## amorphous Ge14Se48Te38
r2SCAN+rVV10 results
remark: a learned potential made the glass; its conductivities tend to be high
Cahill-Pohl minimum thermal conductivity at 300 K: 0.24 W/(m K)
Cahill-Pohl minimum thermal conductivity at high temperature: 0.24 W/(m K)
longitudinal speed of sound: 2.14 km/s
transverse speed of sound: 1.16 km/s